DFT results

| crystal | space group | system | method | result |
|---|---|---|---|---|
| orthorhombic Bi₂Se₃ | - | ε_[010] = -1.5%, uniaxial | PBEsol | energy relative to the unstrained cell 1.188 meV/atom; uniaxial stress, positive in tension -0.917 GPa |
| SeSn | P2₁/m | ε_[100] = -1%, uniaxial | rVV10 | energy relative to the unstrained cell 0.200 meV/atom; uniaxial stress, positive in tension -0.252 GPa |
| Fe₅Ge | P3̄m1 | biaxially strained by -0.5% in the (112̄0) plane | PET-OMat-S (machine-learned potential) | energy relative to the unstrained cell 0.532 meV/atom; mean in-plane stress, positive in tension -1.474 GPa |
| Al₁₂IrRh₃ | Imm2 | under +3.6% shear between [100] and [001] | CHGNet 0.3.0 (machine-learned potential) | energy relative to the unstrained cell 0.381 meV/atom; shear stress 0.279 GPa |